## Y4IrGe3 (space group Pmm2)
DFT-r2SCAN results
imaginary dielectric function ε_2 (interband only) at 3 eV: 13
imaginary dielectric function ε_2 (interband only) at 5 eV: 8.6

## hexagonal Dy(OH)3 (space group P63/m)
DFT-r2SCAN results
VB1–VB2 splitting: 0.67 eV

## FeV₂P₃O₁₂ (space group P-1)
r2SCAN+U results
3d orbital population per Fe atom (occupied states): 6.1
centroid of the occupied Fe 3d PDOS (E_VBM = 0): -4.09 eV
3d orbital population per V atom (occupied states): 3.0
centroid of the occupied V 3d PDOS (E_VBM = 0): -3.56 eV
3p orbital population per P atom (occupied states): 1.0
centroid of the occupied P 3p PDOS (E_VBM = 0): -7.05 eV

## La3Sc5 (space group Cmmm)
DFT-r2SCAN results
closest La–Sc contact distance: 3.28 angstrom
first-neighbor distance r(Sc–Sc): 3.36 angstrom